Simulation summary

Calculations on ZrPtZn3 in P21/m with DFT (r2SCAN) yield a reflectivity for light of wavelength 450 nm of 47 %, a reflectivity for light of wavelength 550 nm of 51 %, a reflectivity for light of wavelength 633 nm of 54 % and a reflectivity for light of wavelength 650 nm of 54 %.
Calculations on BaPt2SnAs in P21/m with DFT (r2SCAN) yield a reflectivity for light of wavelength 450 nm of 38 %, a reflectivity for light of wavelength 550 nm of 55 %, a reflectivity for light of wavelength 633 nm of 60 % and a reflectivity for light of wavelength 650 nm of 60 %.
Calculations on Mg2Cu3Al2 in R-3m with DFT (r2SCAN) yield a reflectivity for light of wavelength 450 nm of 62 %, a reflectivity for light of wavelength 550 nm of 50 %, a reflectivity for light of wavelength 633 nm of 38 % and a reflectivity for light of wavelength 650 nm of 39 %.
With DFT (r2SCAN), we obtain for tetragonal Ba4Bi3O10 in I4/mmm, no. 139 a reflectivity for light of wavelength 450 nm of 14 %, a reflectivity for light of wavelength 550 nm of 7 %, a reflectivity for light of wavelength 633 nm of 2 % and a reflectivity for light of wavelength 650 nm of 1 %.
With DFT (r2SCAN), we obtain for tetragonal AuCuTi4 in P4/mmm, no. 123 a reflectivity for light of wavelength 450 nm of 57 %, a reflectivity for light of wavelength 550 nm of 61 %, a reflectivity for light of wavelength 633 nm of 60 % and a reflectivity for light of wavelength 650 nm of 60 %.
With DFT (r2SCAN), we obtain for monoclinic La2N3Zn2 in C2/m, no. 12 a reflectivity for light of wavelength 450 nm of 29 %, a reflectivity for light of wavelength 550 nm of 27 %, a reflectivity for light of wavelength 633 nm of 24 % and a reflectivity for light of wavelength 650 nm of 25 %.
With DFT (r2SCAN), we obtain for orthorhombic AlB4Tm in Pbam, no. 55 a reflectivity for light of wavelength 450 nm of 42 %, a reflectivity for light of wavelength 550 nm of 45 %, a reflectivity for light of wavelength 633 nm of 49 % and a reflectivity for light of wavelength 650 nm of 49 %.
Calculations on tetragonal Al2PtZr2 in P4/mbm, no. 127 with DFT (r2SCAN) yield a reflectivity for light of wavelength 450 nm of 49 %, a reflectivity for light of wavelength 550 nm of 52 %, a reflectivity for light of wavelength 633 nm of 53 % and a reflectivity for light of wavelength 650 nm of 53 %.
Calculations on orthorhombic InN2SnSr4 in Amm2, no. 38 with r²SCAN+rVV10 yield a reflectivity for light of wavelength 450 nm of 40 %, a reflectivity for light of wavelength 550 nm of 37 %, a reflectivity for light of wavelength 633 nm of 45 % and a reflectivity for light of wavelength 650 nm of 45 %.
Calculations on orthorhombic Ge2NiRh in Pmc21, no. 26 with DFT (r2SCAN) yield a reflectivity for light of wavelength 450 nm of 50 %, a reflectivity for light of wavelength 550 nm of 52 %, a reflectivity for light of wavelength 633 nm of 51 % and a reflectivity for light of wavelength 650 nm of 51 %.
Calculations on ZnZr2Se4 in Fd-3m with DFT (r2SCAN) yield a reflectivity for light of wavelength 450 nm of 26 %, a reflectivity for light of wavelength 550 nm of 28 %, a reflectivity for light of wavelength 633 nm of 16 % and a reflectivity for light of wavelength 650 nm of 14 %.
With DFT (r2SCAN), we obtain for V2IrC in R3m a reflectivity for light of wavelength 450 nm of 65 %, a reflectivity for light of wavelength 550 nm of 65 %, a reflectivity for light of wavelength 633 nm of 67 % and a reflectivity for light of wavelength 650 nm of 67 %.
Calculations on tetragonal Mg5PdSn in P4/mmm, no. 123 with DFT (r2SCAN) yield a reflectivity for light of wavelength 450 nm of 66 %, a reflectivity for light of wavelength 550 nm of 54 %, a reflectivity for light of wavelength 633 nm of 49 % and a reflectivity for light of wavelength 650 nm of 50 %.
Calculations on Ba5Cd2Sb5F in Cmcm with r²SCAN+rVV10 yield a reflectivity for light of wavelength 450 nm of 44 %, a reflectivity for light of wavelength 550 nm of 39 %, a reflectivity for light of wavelength 633 nm of 38 % and a reflectivity for light of wavelength 650 nm of 37 %.
With DFT (r2SCAN), we obtain for tetragonal CInMgY2 in P4/mmm, no. 123 a reflectivity for light of wavelength 450 nm of 43 %, a reflectivity for light of wavelength 550 nm of 41 %, a reflectivity for light of wavelength 633 nm of 42 % and a reflectivity for light of wavelength 650 nm of 42 %.
With DFT (r2SCAN), we obtain for La3ScSi2 in Immm a reflectivity for light of wavelength 450 nm of 46 %, a reflectivity for light of wavelength 550 nm of 48 %, a reflectivity for light of wavelength 633 nm of 52 % and a reflectivity for light of wavelength 650 nm of 52 %.
With DFT (r2SCAN), we obtain for tetragonal AlNb4Sb2 in I4/mcm, no. 140 a reflectivity for light of wavelength 450 nm of 52 %, a reflectivity for light of wavelength 550 nm of 53 %, a reflectivity for light of wavelength 633 nm of 53 % and a reflectivity for light of wavelength 650 nm of 54 %.
Calculations on orthorhombic IrSrZn2 in Cmcm, no. 63 with DFT (r2SCAN) yield a reflectivity for light of wavelength 450 nm of 55 %, a reflectivity for light of wavelength 550 nm of 57 %, a reflectivity for light of wavelength 633 nm of 57 % and a reflectivity for light of wavelength 650 nm of 56 %.
With DFT (r2SCAN), we obtain for Sc4Ir3Al in P4/mmm a reflectivity for light of wavelength 450 nm of 32 %, a reflectivity for light of wavelength 550 nm of 43 %, a reflectivity for light of wavelength 633 nm of 56 % and a reflectivity for light of wavelength 650 nm of 57 %.
Calculations on trigonal C2Ta3 in P-3m1, no. 164 with DFT (r2SCAN) yield a reflectivity for light of wavelength 450 nm of 51 %, a reflectivity for light of wavelength 550 nm of 55 %, a reflectivity for light of wavelength 633 nm of 55 % and a reflectivity for light of wavelength 650 nm of 55 %.
Calculations on tetragonal CuFe4Ti5 in P4/mmm, no. 123 with DFT (r2SCAN) yield a reflectivity for light of wavelength 450 nm of 51 %, a reflectivity for light of wavelength 550 nm of 51 %, a reflectivity for light of wavelength 633 nm of 54 % and a reflectivity for light of wavelength 650 nm of 54 %.
With DFT (r2SCAN), we obtain for orthorhombic AlCaPt2 in Pmmn, no. 59 a reflectivity for light of wavelength 450 nm of 50 %, a reflectivity for light of wavelength 550 nm of 57 %, a reflectivity for light of wavelength 633 nm of 63 % and a reflectivity for light of wavelength 650 nm of 64 %.
Calculations on monoclinic La4SbSe2Si in P2/m, no. 10 with r²SCAN+rVV10 yield a reflectivity for light of wavelength 450 nm of 33 %, a reflectivity for light of wavelength 550 nm of 30 %, a reflectivity for light of wavelength 633 nm of 29 % and a reflectivity for light of wavelength 650 nm of 29 %.
With DFT (r2SCAN), we obtain for monoclinic BiMg3N in C2/m, no. 12 a reflectivity for light of wavelength 450 nm of 49 %, a reflectivity for light of wavelength 550 nm of 52 %, a reflectivity for light of wavelength 633 nm of 53 % and a reflectivity for light of wavelength 650 nm of 54 %.
Calculations on Ca3Zn2Ge4 in C2/m with DFT (r2SCAN) yield a reflectivity for light of wavelength 450 nm of 55 %, a reflectivity for light of wavelength 550 nm of 46 %, a reflectivity for light of wavelength 633 nm of 47 % and a reflectivity for light of wavelength 650 nm of 47 %.
Calculations on cubic GaIrMgTi in F-43m, no. 216 with DFT (r2SCAN) yield a reflectivity for light of wavelength 450 nm of 52 %, a reflectivity for light of wavelength 550 nm of 46 %, a reflectivity for light of wavelength 633 nm of 62 % and a reflectivity for light of wavelength 650 nm of 63 %.
With DFT (r2SCAN), we obtain for PdAu4 in C2/m a reflectivity for light of wavelength 450 nm of 53 %, a reflectivity for light of wavelength 550 nm of 59 %, a reflectivity for light of wavelength 633 nm of 62 % and a reflectivity for light of wavelength 650 nm of 62 %.
Calculations on tau-B6Hf2Ni21 with DFT (r2SCAN) yield a reflectivity for light of wavelength 450 nm of 50 %, a reflectivity for light of wavelength 550 nm of 53 %, a reflectivity for light of wavelength 633 nm of 55 % and a reflectivity for light of wavelength 650 nm of 55 %.
With DFT (r2SCAN), we obtain for Rh3Al4 in R-3m a reflectivity for light of wavelength 450 nm of 52 %, a reflectivity for light of wavelength 550 nm of 55 %, a reflectivity for light of wavelength 633 nm of 56 % and a reflectivity for light of wavelength 650 nm of 57 %.
With DFT (r2SCAN), we obtain for monoclinic C3TaV5 in C2/m, no. 12 a reflectivity for light of wavelength 450 nm of 51 %, a reflectivity for light of wavelength 550 nm of 53 %, a reflectivity for light of wavelength 633 nm of 52 % and a reflectivity for light of wavelength 650 nm of 52 %.
Calculations on hexagonal Br2HPa in P63/mmc, no. 194 with r²SCAN+rVV10 yield a reflectivity for light of wavelength 450 nm of 12 %, a reflectivity for light of wavelength 550 nm of 8 %, a reflectivity for light of wavelength 633 nm of 8 % and a reflectivity for light of wavelength 650 nm of 9 %.
With DFT (r2SCAN), we obtain for Y6Mg5Sn in Cmmm a reflectivity for light of wavelength 450 nm of 53 %, a reflectivity for light of wavelength 550 nm of 53 %, a reflectivity for light of wavelength 633 nm of 55 % and a reflectivity for light of wavelength 650 nm of 56 %.